r2SCAN predicts that Pd₇SnP₂Te₂ in I4/mmm has a mean Bader charge (Pd) of -0.17 e, a mean Bader charge (Sn) of 0.79 e, a mean Bader charge (P) of 0.07 e and a mean Bader charge (Te) of 0.11 e.
r2SCAN predicts that Mg₂Pd₂InGa in Pmc2₁ has a states at the Fermi level per eV per atom of its element (Pd 4d) of 0.15, a states at the Fermi level per eV per atom of its element (In 5s) of 0.086, a states at the Fermi level per eV per atom of its element (In 5p) of 0.40, a states at the Fermi level per eV per atom of its element (Ga 4s) of 0.097 and a states at the Fermi level per eV per atom of its element (Ga 4p) of 0.49.